DFT results

[DFT (r2SCAN)] Mo2NiRu (space group Pmmn), (010) surface, no spin: γ_surf = 2.64 J m-2
[DFT (r2SCAN)] indium aluminum oxide InAlO₃ (space group R3c), (11-20) slab: γ_surf = 1.52 J m-2
[DFT (r2SCAN)] neodymium nickel germanide NdNiGe₃ (space group I4mm), (100) slab, ISPIN = 1: γ_surf = 0.85 J m-2
[DFT (r2SCAN)] Li₂Ca₂SiTe (space group Pmc2₁), (001) slab (remark: may be polar): γ_surf = 0.71 J m-2
[DFT (r2SCAN)] zinc beryllium telluride ZnBe₃Te₄ (space group P-43m), (331) slab: γ_surf = 0.53 J m-2
[r2SCAN+rVV10] intermetallic Mg₃In₄ (space group Cmmm), (151) slab: γ_surf = 0.65 J m-2
[r2SCAN+rVV10] GaGe₂Sb (space group I-42d), (112) slab: γ_surf = 0.79 J m-2
[DFT (r2SCAN)] InBF4 (space group Pnma), (001) surface: γ_surf = 0.09 J m-2
[DFT (r2SCAN)] Ca3Pt2 (space group P4/mbm), (110) surface: γ_surf = 0.90 J m-2
[DFT (r2SCAN)] Ga₃₂As₈P₂₃N (space group I222), (012) slab: γ_surf = 0.84 J m-2
[DFT (r2SCAN)] Zn₃Al₆SiP₄Se₈ (space group I-42m), (105) slab (remark: may be polar): γ_surf = 0.78 J m-2
[DFT (r2SCAN)] AgAu₂Sc₂InO₆ (space group C2/m), (31-2) slab: γ_surf = 0.81 J m-2
[r2SCAN+rVV10] Zn₂SnGeN₄ (space group Pc), (210) slab (remark: may be polar): γ_surf = 1.92 J m-2
[DFT (r2SCAN)] vanadium sulfide VS₂ (space group I-4m2), (001) slab (remark: perhaps lowered by a distortion): γ_surf = 0.22 J m-2
[DFT (r2SCAN)] Ni5Ge3 (space group C2/c), (131) surface, no spin: γ_surf = 1.47 J m-2
[DFT (r2SCAN)] TaW2Ga2B4 (space group Immm), (010) surface: γ_surf = 1.31 J m-2
[DFT (r2SCAN)] Cu5ZnSe4 (space group P-4), (001) surface: γ_surf = 0.40 J m-2
[DFT (r2SCAN)] yttrium hafnium phosphide Y₆Hf₇P₁₄ (space group R-3), (21-34) slab: γ_surf = 0.83 J m-2
[DFT (r2SCAN)] nickel germanide NiGe₂ (space group Cmce), (201) slab, ISPIN = 1: γ_surf = 0.84 J m-2
[r2SCAN+rVV10] La3Os4Ir2 (space group P-3m1), (01-11) surface: γ_surf = 2.00 J m-2
[r2SCAN+rVV10] Na₃(OH)Te (space group R3m), (11-20) slab: γ_surf = 0.34 J m-2
[DFT (r2SCAN)] TlZnO(AsO₄) (space group Pnnm), (101) slab: γ_surf = 0.31 J m-2
[r2SCAN+rVV10] AgC₂O₂ (space group P2₁/c), (111) slab: γ_surf = 0.40 J m-2
[DFT (r2SCAN)] Ti2Fe4BeAl (space group P4/mmm), (001) surface: γ_surf = 2.04 J m-2